Simulation summary

compound  system  theory  remark  Zn 2p3/2 binding energy (referenced to the vacuum level of the adsorbate-free surface, calibrated to one measured line) [eV]
bare amorphous InGaZnO$_4$ substrate  surface Zn atom (bonded to 3 O, and to O of the adsorbate; 1.6 Å below the adsorbate-free surface's top heavy atom) beside intact adsorbed EtOH, coverage 0.86 × 10¹⁴ cm⁻²  HSE06 ΔSCF on r2SCAN+rVV10 geometries  its lab check passed, but had no case like this; one small patch, and a learned potential made the glass; its calibration, in a metal, may not carry over  1027.64
hydroxylated wurtzite ZnO(0001) with a bridging OH density of 5.6 × 10¹⁴ cm⁻²  surface Zn atom (bonded to 4 O, and to N of the adsorbate; 0.7 Å below the adsorbate-free surface's top heavy atom) beside the adsorbed product of the step O-H* + Sn(NMe2)4 → O-Sn(NMe2)3* + HNMe2, coverage 0.92 × 10¹⁴ cm⁻²  PBEsol ΔSCF on r2SCAN+rVV10 geometries  its lab check passed, but had no case like this; the slab has an unscreened polarization field; the slab's own field lowers the top's lines by roughly 0.2 eV against the substrate's; its calibration, in a metal, may not carry over; the product may have lower forms  1024.06